Formula, Symmetry, Theory, ΔHf [eV atom⁻¹]
monoclinic C4H4O4Br2, C2/c, r2SCAN+D4, -0.65
orthorhombic Ca2Ge (dicalcium germanide), Pnma, HSE06, -0.65
LiCuMnTeO6, P1, r2SCAN+U, -1.51
orthorhombic Ca2ThMn4Si4, Immm, r²SCAN, -0.50
CsK2As7, P21, r²SCAN, -0.44
trigonal Tl2HfF6, P-3m1, r2SCAN+rVV10, -3.18
cubic Rb2NaRhCl6, Fm-3m, PBE, -1.45
rhombohedral LiDyS2, R-3m, vdW-DF3-opt2, -1.94
monoclinic TiWO4, P2_1/c, r²SCAN, -2.63
rhombohedral NiPd2, R-3m, r²SCAN, -0.01
rhombohedral Gd4O2N2Se, R-3m, r²SCAN, -2.57
monoclinic LiFe2F7, C2/c, PBE+U, -2.75